Simulation summary

Formula  Space group  System  Method  Remark  Result  measured
Ge4S7Se  #160  neutral V_Ge center (next to 6 S), 24-atom host supercell, chemical potentials taken from the elemental phases  PBE+D3(BJ)  doubtful: it includes the strain energy of another functional's geometry  energy of formation 4.35 eV  -
Y2Re4SiGeC2  #38  -  DFT (PBEsol)  -  mean separation ⟨d⟩ between germanium and its 6 closest neighbors 2.515 Å  -
GeCrTe3  -  Sb_Ge center in a sheet, 1-in-6 replacement  HSE03  doubtful  electron affinity (EA) 4.95 eV  -
Sc3AlN4  #65  neutral V_N center (next to 1 Al and 5 Sc), 32-atom host supercell, chemical potentials taken from the elemental phases  SevenNet-0 (machine-learned potential)  -  energy of formation 3.14 eV  -
PtIn2  #225  (1 1 1)-oriented surface, t_film = 14.9 Å  DFT (PBEsol)  -  electron work function 4.03 eV  -
NdRh2Si2  I4/mmm  (100) surface, 6.1 Å film  DFT (PBEsol)  doubtful  electronic density of states near the Fermi level (within about 0.2 eV) 0.613 states/eV per atom  -
cubic diamond (carbon)  -  -  HSE06@PBE  -  calculated minimum direct band gap 6.943 eV  smallest direct gap 7.3 eV (diamond, Γ25'v to Γ15c)
V2NbTe6  #12  -  MACE-MPA-0 (machine-learned potential)  -  arithmetic mean of the Voigt and Reuss shear moduli 14.11 GPa; E_Hill 35.74 GPa; highest zone-center phonon frequency of the computed cell 239.2 cm⁻¹  -
baddeleyite-type titanium(IV) oxide  #14  -  DFT (PBE)  -  formation energy -3.00 eV atom⁻¹  TiO2 (phase not stated): formation enthalpy -939.7 kJ/mol, or -3.246 eV/atom (298.15 K)
TiPdGe  #189  (10-10)-oriented surface, t_film = 7.6 Å  CHGNet 0.3.0 (machine-learned potential)  -  surface energy σ 0.86 J m⁻²  -
α-quartz silicon(IV) oxide  -  (0001)-oriented surface, t_film = 10.9 Å  DFT (PBEsol)  -  surface energy σ 2.38 J m⁻²  SiO2 (quartz, P3121): mean surface energy 0.78 J/m² (powder)
Cu3PtAl12  Im-3m  -  EAM (force field)  -  bulk modulus B_0 91 GPa  -